Crystal; Space group; Case; Theory; Density of states within about 0.2 eV of the Fermi level [states/eV per atom]
Si5GeSn4; R3m, No. 160; at 4 GPa; DFT-PBEsol; 0.033